Calculations on Ni2 Pd1 Si1 (Cmcm, No. 63) with DFT (r2SCAN) yield an avg. Bader vol. (Ni) of 11.3 Å3, an avg. Bader vol. (Pd) of 15.9 Å3 and an avg. Bader vol. (Si) of 9.7 Å3.

With DFT (r2SCAN), we obtain for RbPa(PO4)2 (P-3) a P–O nearest-neighbor distance of 1.48 Å, a Pa–O nearest-neighbor distance of 2.17 Å and a Rb–O nearest-neighbor distance of 3.18 Å.